Q: What does hybrid DFT (HSE06) give for O vacancy close to the Si(110)/SiO2 interface (0.2 Å from interface 1 in a-SiO2, coordinated by 2 Si) (remark: one site in one model; one charge is only metastable; not converged with the cell's size; this method missed its lab check)?
A: The vertical CTL (+2 → +1) referenced to the Si VBM is 0.13 eV, the reorganisation energy released in charge state +1 after vertical charge transition from +2 is 0.22 eV and the total mass-weighted displacement, +2/+1 is 2.2 amu^½ Å.